DFT results

calcium silver silicide (CaAg4Si2) [Cmmm, No. 65]; r2SCAN; average Bader volume per Ca atom: 13.8 Å^3; average Bader volume per Ag atom: 19.4 Å^3; average Bader volume per Si atom: 19.3 Å^3
actinium copper uranium sulfide (AcCuUS5) [C2/c, No. 15]; r2SCAN+rVV10; average Bader volume per Cu atom: 13.7 Å^3; average Bader volume per Ac atom: 25.2 Å^3; average Bader volume per U atom: 17.5 Å^3; average Bader volume per S atom: 27.4 Å^3
bismuth nickel cobalt oxide (Bi2NiCoO6) [P21/c, No. 14]; r2SCAN+U; average Bader volume per Bi atom: 15.4 Å^3; average Bader volume per Ni atom: 8.4 Å^3; average Bader volume per Co atom: 7.1 Å^3; average Bader volume per O atom: 11.1 Å^3
intermetallic Y2ScMg3 [P4/mmm, No. 123]; r2SCAN; average Bader volume per Y atom: 23.5 Å^3; average Bader volume per Sc atom: 19.3 Å^3; average Bader volume per Mg atom: 30.4 Å^3